First-principles data

* cubic SrN2O6(100)/cubic GaAs(100) interface: r2SCAN+rVV10 with HSE06 band edges valence-band edge of SrN2O6 above that of GaAs -4.58 eV, conduction-band edge of SrN2O6 above that of GaAs -0.11 eV
* P63/mmc GaS(0001) on I4/mmm KrF2(101): r2SCAN+rVV10 with HSE06 band edges valence-band edge of GaS above that of KrF2 3.78 eV, conduction-band edge of GaS above that of KrF2 1.42 eV